DFT results

PET-OMat-S (machine-learned potential) gives the neutral point defect Va(S) (next to 3 Al and 1 Cu) in spinel CuAl5S8 (relative to the pure elements, supercell of 28 atoms) an energy of formation of 3.8 eV.

LAK predicts that the neutral point defect Hf(Sn) (site 2 of 2) in HfSn3O8 (space group Cmmm) (relative to the pure elements, supercell of 24 atoms) (remark: doubtful: it includes the strain energy of another functional's geometry) has an energy of formation of -6.0 eV.

SevenNet-0 (machine-learned potential) gives the neutral point defect Si(W) (next to 1 Ge and 9 Si) in W2MoGeSi5 (space group Cm) (relative to the pure elements, supercell of 27 atoms) an energy of formation of 1.9 eV.

SevenNet-l3i5 (machine-learned potential) predicts that the neutral point defect Va(Y) in YNbO4 (space group P2/c) (relative to the pure elements, supercell of 24 atoms) has an energy of formation of 12.8 eV.

DFT (PBE) gives the neutral point defect Va(Te) in ordered WSe1.5Te0.5 (space group P-3m1) (relative to the pure elements, supercell of 36 atoms) (remark: doubtful: it includes the strain energy of another functional's geometry) an energy of formation of 1.9 eV.

DFT (PBE) predicts that the neutral point defect Va(O) (4-fold site) in ordered CdHf0.5Zr0.5O3 (space group R3) (relative to the pure elements, supercell of 30 atoms) has an energy of formation of 3.2 eV.

r2SCAN+rVV10 gives the neutral point defect Va(Te) in WNbS3Te (space group P3m1) (relative to the pure elements, supercell of 24 atoms) an energy of formation of 0.8 eV.

MACE-MPA-0+D3(BJ) (machine-learned potential) gives the neutral point defect Va(S) (site 2 of 6) in ordered W0.5Mo0.5S1.5Se0.5 (space group P3m1) (relative to the pure elements, supercell of 36 atoms) an energy of formation of 3.6 eV.

DFT (r2SCAN) predicts that a neutral Ti vacancy (site 2 of 3) in HfTi5N6 (space group C2/m) (24-atom cell, from the pure elements) (remark: doubtful: it includes the strain energy of another functional's geometry) has an energy of formation of 3.4 eV.

DFT (PBEsol) predicts that the neutral point defect O(i) in ZrSi5N8 (space group I-4) (relative to the pure elements, supercell of 28 atoms) (remark: doubtful: it includes the strain energy of another functional's geometry) has an energy of formation of 0.0 eV.

DFT (PBEsol) predicts that a neutral Nb vacancy in TaNbP2 (space group Imm2) (32-atom cell, from the pure elements) has an energy of formation of 5.1 eV.

DFT (r2SCAN) predicts that the neutral point defect Va(N) (site 2 of 4) in TiMoN2 (space group P3m1) (relative to the pure elements, supercell of 32 atoms) has an energy of formation of 2.0 eV.